Sr2PaS4 (Pbam) | r²SCAN+rVV10 | average Bader volume per Sr atom: 19.2 Å³ | average Bader volume per Pa atom: 20.4 Å³ | average Bader volume per S atom: 32.4 Å³
Sc₃Co₂Ni (P4/mmm) | r²SCAN | average Bader volume per Sc atom: 10.8 Å³ | average Bader volume per Co atom: 20.3 Å³ | average Bader volume per Ni atom: 20.3 Å³